When C15 TaCo2 [Fd-3m] is calculated with r2SCAN meta-GGA, the unit-cell edge length a is 6.750 Å. When it is measured, a = 6.765 Å (MgCu2 type).

We ran MS2 on Mn2ZnAs2 [P-3m1] and found that its spin magnetic moment of Mn is 3.70 μB.

We ran B3LYP on full-Heusler Ni2MnSn and found that its unit-cell edge length a is 6.130 Å. When it is measured, a = 6.053 Å (L21, 298 K).

We ran AM05 on Lu2O3 [Ia-3] and found that its elastic stiffness constant C33 is 236 GPa, its elastic stiffness constant C44 is 79.4 GPa and its elastic stiffness constant C66 is 79.4 GPa.